DFT results

crystal	system	functional	remark	net Bader charge of the reacting Al atom at the TS [e]	net Bader charge of the reacting O atom at the TS [e]	net Bader charge of the reacting H atom at the TS [e]
amorphous Al2O3 with 7.2 OH per nm²	reaction imidazole → N2C3H3* + H* (by N-H scission), 1.11 nm² cell	r2SCAN+rVV10	one patch of a glass that a learned potential made; the slab has a lower form	2.58	-1.32	0.63